DFT results

S2 Te1 [C2] by HSE06+D3 => lattice constant a 8.436 Å, lattice constant b 4.362 Å, lattice constant c 4.814 Å, density 3.595 g/cm³, mean distance to the nearest neighbour 2.176 Å, β of the conventional cell 90.38 °
ordered Cs0.25Rb1.75Te [Pm] by r2SCAN => formation energy -1.20 eV per atom